DFT results

A substitutional Ce impurity at the Ti site (12-fold site) in Ti5Se4 (#87) (1 out of 15) was studied in GGA-PBEsol, where its lattice constant a equals 9.692 Å, its c-axis lattice parameter equals 3.407 Å, its average distance from the dopant site to its 12 nearest neighbors equals 2.832 Å and its per-atom volume change ΔV/V_0 equals 1.494 %. Within GGA-PBEsol, BeCdHg6Se8 (#111) is found to have a lattice constant a of 5.982 Å and a c-axis lattice parameter of 12.03 Å. A substitutional Ga impurity at the Au site in yuanjiangite (AuSn) (doped with 25% gallium) was studied in r²SCAN, where its lattice constant a equals 4.463 Å, its c-axis lattice parameter equals 5.395 Å, its average distance from the dopant site to its 8 nearest neighbors equals 2.851 Å and its per-atom volume change ΔV/V_0 equals 1.132 %. Within r²SCAN, a substitutional Mn impurity at the vanadium site (next to 8 V) in V7Ru (#229) (1 out of 28) is found to have a lattice constant a of 5.935 Å, an average distance from the dopant site to its 8 nearest neighbors of 2.531 Å and a per-atom volume change ΔV/V_0 of -0.789 %. CaYAgAl (F-43m) was studied in r²SCAN, where its lattice constant a equals 7.323 Å. Within GGA-PBEsol, PdMnNi3 (#44) is found to have a lattice constant a of 2.621 Å, a length of lattice vector b of 3.448 Å, a c-axis lattice parameter of 12.98 Å, a mass density of 9.550 g/cm^3, an avg. NN distance r_NN of 2.494 Å and a Pd–neighbour distance averaged over the 12 closest atoms of 2.589 Å. InAu2Bi (#59) was studied in r²SCAN, where its lattice constant a equals 4.445 Å, its length of lattice vector b equals 5.558 Å and its c-axis lattice parameter equals 7.783 Å. Within r²SCAN, R-Nb2O5 is found to have a lattice constant a of 12.90 Å, a length of lattice vector b of 3.825 Å and a c-axis lattice parameter of 3.982 Å. Within r²SCAN, a substitutional Au impurity at the Pd site in BaPd3Ga2 (#191) (1 out of 18) is found to have a lattice constant a of 5.830 Å, a c-axis lattice parameter of 3.949 Å, an average distance from the dopant site to its 8 nearest neighbors of 2.786 Å and a per-atom volume change ΔV/V_0 of 0.746 %. Se substituting for Te (3-fold site) in Sb4Te3 (R-3m) (1 in 12) was studied in r²SCAN, where its lattice constant a equals 4.298 Å, its average distance from the dopant site to its 3 nearest neighbors equals 2.822 Å and its per-atom volume change ΔV/V_0 equals -0.774 %. Within r²SCAN, Ti5PdSb2 (C2/c) is found to have a lattice constant a of 11.68 Å, a length of lattice vector b of 10.45 Å and a c-axis lattice parameter of 5.205 Å. Ni substituting for Co (14-fold site) in Ru2RhCo2Al5 (P1) (1 in 6) was studied in r²SCAN, where its lattice constant a equals 2.955 Å, its length of lattice vector b equals 6.505 Å, its c-axis lattice parameter equals 6.526 Å, its average distance from the dopant site to its 14 nearest neighbors equals 2.695 Å and its per-atom volume change ΔV/V_0 equals 0.213 %. A substitutional Sn impurity at the Pd site (next to 2 Pd and 8 Ti) in Ti3Pd5 (#123) (1 out of 20) was studied in r²SCAN, where its lattice constant a equals 3.293 Å, its c-axis lattice parameter equals 11.48 Å, its average distance from the dopant site to its 10 nearest neighbors equals 2.856 Å and its per-atom volume change ΔV/V_0 equals 1.327 %. Within GGA-PBEsol, Hf6MnAs2 (#189) is found to have a lattice constant a of 7.376 Å, a c-axis lattice parameter of 3.501 Å, a mass density of 12.84 g/cm^3, an avg. NN distance r_NN of 2.699 Å and an As–neighbour distance averaged over the 9 closest atoms of 2.834 Å. A (110) film of Ba2Zn (about 12 Å thick) was studied in GGA-PBEsol, where its lattice constant a equals 5.744 Å, its length of lattice vector b equals 14.62 Å, its avg. NN distance r_NN equals 3.301 Å and its separation of the outermost nuclei along the surface normal equals 8.605 Å. Within r²SCAN, Ba2AuZn3 (#69) is found to have a lattice constant a of 9.156 Å, a length of lattice vector b of 9.227 Å and a c-axis lattice parameter of 15.94 Å.